With AM05, we obtain for cubic CdNSc3 (space group Pm-3m) (remark: without LO-TO splitting) a highest zone-center phonon frequency of 436 cm-1.

Calculations on Mg6TeS4Se (space group Cm) with PBEsol (remark: without LO-TO splitting) yield a highest zone-center phonon frequency of 350 cm-1.